Compound  Case  Method  Remark  Apsis of the collision at 1000 eV [angstrom]  Apsis of the collision at 3000 eV [angstrom]
two-atom system of uncharged Na and V in free space  lowest state found, head-on (180° c.m. scattering), c.m. energies  scalar-relativistic PBE0  not checked against measurements  0.411  0.2576